Computed values

With r²SCAN+rVV10, we obtain for the (0001) In₂SeS surface [P3m1] (remark: from the mean of two unlike faces) an E_vac − E_CBM (semilocal DFT) of 4.42 eV and an ionization energy (IE) calculated with a semilocal XC functional of 5.06 eV.
With r²SCAN, we obtain for the (101̄1) CaCu₂S₂ surface [P3̄m1] a surface energy per unit area of 0.37 J m⁻².
Calculations on the (100) Ta₂Ir surface [P4₂/mnm] with r²SCAN yield a workfunction of 4.65 eV.
Calculations on monoclinic LiErO₂ with r²SCAN yield a ΔH_f of -3.23 eV atom⁻¹.
Calculations on Y₂₆S₂₇ [Fm3̄m] (spin polarization neglected) with r²SCAN+rVV10 yield a density ρ of 4.68 g/cm3, a cohesive energy per atom of 6.03 eV atom⁻¹ and a total density of states (TDOS) at E_F of 0.454 per eV per atom.
With r²SCAN+rVV10, we obtain for NbON (niobium(V) oxynitride) [I4₁md] a total magnetic moment per atom of 0.00 μB per atom.
Calculations on Sr₃PbZr₄(AsO₄)₈ [C2] with GGA-PBEsol yield a shear modulus μ of 31 GPa and a Young's modulus of elasticity of 75 GPa.
With r²SCAN, we obtain for NiZr2N2 [I4/mmm] (remark: the magnetic order is undecided) a largest site-resolved magnetic moment of 0.08 Bohr magnetons, a magnetic polarization J of 0.02 T, an absolute spin polarisation at the Fermi level of 6 % and a lowest energy among non-FM spin configurations, referenced to FM of 1 meV per magnetic atom.